DFT results

FeSi4As4 [No. 1], Te replacing As, site 1a at 0.33 0.23 0.77, in the growth that favours it most / r2SCAN with HSE06 band edges (remark: further charges may be stable) / charge-state +1 formation energy (EF at the VB maximum): -0.20 eV / charge-state -1 formation energy (EF at the VB maximum): 3.16 eV